DFT results

BaCoGa4 (Pmma), neutral Ga-on-Co antisite, 24-atom cell, from the pure elements by PBEsol → defect formation enthalpy ΔHf 0.78 eV
In6Ga2Bi (C2/m, no. 12) by LDA (remark: doubtful) → density of states N(E) averaged over approximately EF ± 0.2 eV 0.426 states/eV per atom
MgCuP (P-62m, no. 189), (10-10) slab, 16.3 Å thick layer by HSE06 → valence band maximum below the vacuum level 3.12 eV
Ba4Au3 (R-3m, no. 166), (10-11) slab, 9.4 Å thick layer by PBEsol → density of states N(E) averaged over approximately EF ± 0.2 eV 0.974 states/eV per atom
orthorhombic SrCuO2, H_O (3-fold site), substituted fraction x = 1/16 by HSE06 → density of states N(E) averaged over approximately EF ± 0.4 eV 0.122 states/eV per atom
RuB2, (100)-oriented slab, thickness ≈ 10 Å by PBEsol → E_vac − EF 5.08 eV
Ca3Pd2Au (Cmmm, no. 65), (010) slab, 14.8 Å thick layer by r2SCAN (remark: doubtful) → density of states N(E) averaged over approximately EF ± 0.2 eV 0.348 states/eV per atom
InAt3 (C2/m, no. 12) by PET-MAD-S 1.6+D3(BJ) (machine-learned potential) → lowest zone-center optical phonon frequency (negative if imaginary) 27.94 cm⁻¹
InAlPSb (R3m, no. 160), (11-20) slab, 4.2 Å thick layer by HSE06 → calculated band gap 2.29 eV
Ir2Rh (I41/amd, no. 141), (001) slab, 17.2 Å thick layer by PET-MAD-S 1.6 (machine-learned potential) → surface energy per unit area 2.78 J m⁻²
SrCaTe4 (P4/nbm, no. 125) by HSE06 → lattice parameter a 6.942 Å, lattice constant c 8.239 Å, crystallographic density Dx 5.337 g cm⁻³, avg. NN distance rNN 2.974 Å, shortest interatomic contact 2.771 Å
K2NaTiOF5 (I4mm, no. 107), neutral Na_K, 30 atoms per supercell by DD-RSH-CAM → calculated largest gap near EF 9.783 eV, calculated energy gap between occupied and unoccupied states 9.783 eV
Li3AgCu2P2S8 (C2, no. 5) by HSE06 → ΔEf -0.69 eV per atom
Au2GeSb (R-3m), (11-20) surface, 7.9 Å film by HSE06 → calculated band gap 0.00 eV
Sr6N2OF3 (C2/m, no. 12), neutral N_i, 36 atoms per supercell by r2SCAN → largest displacement of a host atom 2.508 Å
TaCu2 (P6/mmm, no. 191), (11-20) slab, 8.4 Å thick layer by r2SCAN → E_vac − EF 4.98 eV